Crystal  Space group  Case  Method  Shortest O-Mo interatomic distance [Å]
Mo  Im-3m  Mn-O pair (Mn on Mo's site and interstitial O), 108-site supercell, 3.24 Å apart, sharing 2 host neighbours, O beside 4 Mo  r2SCAN meta-GGA  1.94